Formula, System, Method, Remark, Nuclear quadrupole coupling constant C_Q of ¹⁷O [MHz]
amorphous InGaZnO4 of low density (5.24 g/cm³), "O atom (bonded to 2 In, 1 Ga and 1 Zn; 3.38 Å from the defect) at an O vacancy holding one H (charge +1; as H on metal; the missing O was bonded to 1 Ga and 2 Zn; nearest metals Ga at 1.6 Å, Zn at 2.0 Å, Zn at 2.1 Å, Zn at 3.4 Å and Ga at 3.6 Å)", LAK on r2SCAN geometries, "such values missed their lab check; a learned potential made the glass; the sign means little, as η is near 1", -1.87